Computed values

- CaP4Ru6 (P-6m2), (0001) surface plane: r²SCAN (remark: on the CaRu3P side of (0001), next to Ca and Ru) energy of N2's fragments side by side in r2SCAN -1.66 eV
- Nb5O9Sr2 (P4/mmm), (001) surface plane: r²SCAN (remark: on the Sr side of (001), next to Nb and Sr) energy of N2's fragments side by side in r2SCAN -2.76 eV
- Ga5Ra3 (P63/mmc), (0001) surface plane: r²SCAN (remark: on (0001), next to Ga and Ra) energy of N2's fragments side by side in r2SCAN -0.90 eV
- Al2CoMn (P4/mmm), (110) surface plane: r²SCAN (remark: on (110), next to Al, Co and Mn) energy of N2's fragments side by side in r2SCAN -2.24 eV